DFT results

Task: estimate the optB86b-vdW result for the (110) surface of MgScRhPd (F-43m) (8.9 Å film) (remark: doubtful: it includes the strain energy of another functional's geometry).
Answer: surface energy σ 1.6 J/m^2

Q: What does r2SCAN give for the (010) surface of MgCdZnTe3 (Imm2) (6.7 Å film)?
A: The surface energy σ is 0.3 J/m^2.

Task: estimate the optB88-vdW result for the ScHfAu₄ (0 1 0) surface (C2/m, no. 12) (t_film = 3.5 Å) (remark: doubtful: it includes the strain energy of another functional's geometry).
Answer: surface energy σ 1.7 J/m^2

Q: What does optB88-vdW give for the Y₃Pt₂PdIn₂Sn (0 1 0) surface (Amm2, no. 38) (t_film = 13.3 Å) (remark: doubtful: it includes the strain energy of another functional's geometry)?
A: The surface energy σ is 1.6 J/m^2.

Task: estimate the r2SCAN result for the GaAl₂As₃ (1 0 0) surface (Pmn2₁, no. 31) (t_film = 8.0 Å).
Answer: surface energy σ 0.8 J/m^2

Q: What does PBEsol give for the (100) surface of YRhBi2 (P4/nmm) (4.5 Å film)?
A: The surface energy σ is 0.7 J/m^2.

Q: What does SevenNet-0 (machine-learned potential) give for the CaCuBi (0 1 0) surface (Pnma, no. 62) (t_film = 4.6 Å)?
A: The surface energy σ is 0.5 J/m^2.

Task: estimate the mBEEF result for the (311) surface of Li2O (Fm-3m) (18.0 Å film) (remark: doubtful: it includes the strain energy of another functional's geometry).
Answer: surface energy σ 1.5 J/m^2